| compound | case | method | remark | result |
|---|---|---|---|---|
| loss of Cl⁻ from CClBrI on gas-phase electron attachment to leave neutral CBrI | - | CCSD(T)//ωB97X-D3(BJ) | not checked against measurements | reaction threshold energy from thermochemistry at 0 K -0.60 eV |
| m-HfO2(001) on a-SiO2 | Hf atom (bonded to 8 O at 2.02 to 2.52 Å; 2.3 Å from the defect's centre; 1.1 Å into the monoclinic HfO2 from the interface) at an O vacancy (charge +2; 1.8 Å into the monoclinic HfO2 from the interface) in a stack | HSE06 ΔSCF | atoms' shifts narrowly missed their lab check; one small model of the interface; atoms move off their sites; the frozen core made Hf's shifts 21% too large in test molecules | ΔE_B(Hf 4f) relative to the average inside defect-free monoclinic HfO2 1.59 eV |